Compound & Symmetry & Functional & Remark & Result \\
\hline
intermetallic Sc$_2$CuZn$_3$ & R$\bar{3}$m & r²SCAN & doubtful & resistivity at 300 K 26 μΩ cm \\
Pb$_4$At$_5$I$_3$ & Cm & r2SCAN+rVV10 & - & formation energy -0.9 eV per atom \\
intermetallic AgSn$_2$ & C2/m & HSE06 & - & density of states within about 0.2 eV of the Fermi level 0.374 states/eV per atom \\
intermetallic Ta$_3$W$_2$Co & P4/mmm & r²SCAN & - & volume 16 Å³ per atom \\